Crystal	Case	Theory	Remark	Large-signal ε<sub>r</sub> (E ∥ b, ±1 MV/cm)	P(1 MV/cm) − P(0) along b [μC/cm²]	Charged energy density for a b-axis field of 1 MV/cm [J/cm³]
Ga/Sb co-substituted rutile TiO<sub>2</sub> (4 Ga and 4 Sb per 8 f.u., each replacing one Ti)	lowest arrangement found, stress-free, space group P-421m, the ideal rutile cell's axes a ≤ b, single domain at 0 K and fixed strain	r2SCAN+rVV10 with PBEsol's Born charges and ε∞	this method missed its lab check; undoped rutile TiO2 comes out much too soft	13.0	1.07	0.53